DFT results

RPA, on RPBE's structures run on AgTe3 (100) (space group Im-3m, #229), sites: 1 finished: adsorption energy of OOH in the RPA = 4.49 eV